[r2SCAN] diffusion of hydrogen atoms along the Σ9 coincidence-site-lattice symmetric tilt boundary (114)[1-10] in fcc iridium (remark: this method missed its lab check): E_segr vs the solute in its ground-state site in bulk Ir (<0 = bound) = -0.80 eV